Simulation summary

Within r²SCAN+rVV10, a neutral selenium self-interstitial in cubic Cr4GeSe8 (F-43m) (26-atom cell, from the pure elements) (remark: doubtful: it includes the strain energy of another functional's geometry) is found to have a formation energy E_f of 1.8 eV.

A neutral lanthanum-site vacancy in tetragonal Pd3La2MgAs4 (P-4m2) (40-atom cell) was studied in r²SCAN+SOC, where its DOS near EF (about ±0.4 eV) equals 0.347 states/eV per atom.

Within MS1, tetragonal Pb4STe2Se (I4/mmm) is found to have a hole effective mass (harmonic mean over directions) of 0.134 m_e.

Within r²SCAN+rVV10, lanthanum incorporated on the hafnium sublattice (site 1 of 2) in trigonal SnHfS4 (P3m1) (1 in 6) (remark: doubtful) is found to have a M_tot per cell of 0.375 μB and a largest atomic spin magnetic moment of 0.096 μB.

Within HISS, a (010) slab of monoclinic strontium orthosilicate (Sr2SiO4) (P2_1/m) (14.2 Å film) is found to have an electron affinity (EA) of 1.4 eV.

Within DFT (r2SCAN), the (110) surface of ScTa4Fe5 (P4/mmm) (6.4 Å film) is found to have a DOS near EF (about ±0.2 eV) of 0.872 states/eV per atom, a spin polarisation near the Fermi level of -15.78 % and a largest atomic spin magnetic moment of 2.378 μB.

Within optB88-vdW, a (11-20) slab of hexagonal VTaB4 (P6/mmm) (7.6 Å film) is found to have a work function φ of 5.2 eV.

A (0001) slab of hexagonal LaMg3 (P6_3/mmc) (10.5 Å film) was studied in sX-LDA, where its calculated electronic band gap equals 0.0 eV. In the lab, bulk LaMg3 (Fm-3m) shows a band gap of 0 eV (a metal, no gap).